Simulation summary

According to SG4, tetragonal In2GeTe (I-42d, tetragonal) (under biaxial strain of -0.8% in the (001) plane) has a softest optical mode frequency at q = 0 (negative if unstable) of 33.70 1/cm.
According to HSE06 hybrid DFT, orthorhombic RuB2 (applied [001]–[100] shear of +0.75%) has a softest optical mode frequency at q = 0 (negative if unstable) of 151.5 1/cm.
At the MS2 level, cubic SnAlLi (F-43m, cubic) (same cell size and shape as LiAlGe) shows an electronic density of states near the Fermi level (within about 0.2 eV) of 0.030 states/eV per atom.
At the r2SCAN meta-GGA level, MgZnTe2 (P-4m2) (+1% biaxial strain in the (100) plane) shows a mean atomic volume of 31.5 A^3/atom.
At the DFT-LDA level, CdGaSbTe (R3m) (+1.5% biaxial strain in the (0001) plane) shows a softest optical mode frequency at q = 0 (negative if unstable) of 34.71 1/cm.
At the SCAN+rVV10 level, CsKScInCl6 (R3) shows an E_f of -2.14 eV/atom.
At the optPBE-vdW level, tetragonal SnCuTi2 (P4/mmm, tetragonal) shows an electronic density of states near the Fermi level (within about 0.2 eV) of 1.068 states/eV per atom and a Fermi-surface average of v_F of 2.781 10⁵ m/s.
At the PBEsol+D3(BJ) level, monoclinic ordered Mg0.25Cd0.25Zn0.5Te0.75S0.25 (Cm, monoclinic) (remark: doubtful: it includes the strain energy of another functional's geometry) shows an E_f of -0.50 eV/atom.
According to MACE-MPA-0 (machine-learned potential), ZrPtNi4 (F-43m) (at 2.5 GPa) has a mean atomic volume of 13.0 A^3/atom.
At the HSE06 hybrid DFT level, monoclinic Tl2AgNaS2Se2 (C2, monoclinic) shows a calculated E_g of 1.01 eV.
According to rigid-ion Morse (force field), LN-type TiZnO3 (-1.5% uniaxial strain parallel to [0001]) has a mean atomic volume of 10.0 A^3/atom.
According to MACE-MPA-0 (machine-learned potential), hexagonal HgMg2O3 (P-6m2, hexagonal) has a softest optical mode frequency at q = 0 (negative if unstable) of -161.0 1/cm.
At the rVV10 level, monoclinic CoSbS4 (C2/m, monoclinic) shows an E_f of -0.37 eV/atom.
According to rVV10, orthorhombic CSe2 (Cmce, orthorhombic) (at p = 1.5 GPa) (remark: doubtful: two programs disagree under rVV10) has a softest optical mode frequency at q = 0 (negative if unstable) of 43.71 1/cm.
At the r2SCAN meta-GGA level, monoclinic Al2SeSTe (Cc, monoclinic) (same cell size and shape as Ga2SeSTe) (remark: without LO-TO splitting) shows a highest phonon wavenumber at q = 0 (without LO–TO splitting) of 457 1/cm.
At the r2SCAN meta-GGA level, cubic Zn4OTe3 (P-43m, cubic) shows a softest optical mode frequency at q = 0 (negative if unstable) of 64.37 1/cm.